Calculated properties

1T-ZrS2 (space group P-3m1) was studied in r2SCAN+rVV10, where its effective hole mass parallel to the ab plane equals 2.7 m_e and its hole effective mass along c equals 0.34 m_e.